Task: estimate the r2SCAN result for Ti13Se24 [P-1].
Answer: mean Bader charge on titanium atoms 1.68 e and mean Bader charge on selenium atoms -0.91 e

Q: What does r2SCAN+rVV10 give for Ba2GaSb2 [Ibam]?
A: The ε″ (interband, 0.5 eV) is 6.2, the ε″ (interband, 0.75 eV) is 10, the ε″ (interband, 1 eV) is 10, the ε″ (interband, 1.25 eV) is 7.0, the ε″ (interband, 1.5 eV) is 6.6 and the ε″ (interband, 2 eV) is 8.9.